Simulation summary

HSE06+D3 run on Sc₂Sb₂Se₃S₃ (space group Pm) finished: mixing energy relative to ScSbSe₃ and ScSbS₃ in the P21/m structure = 9.877 meV per atom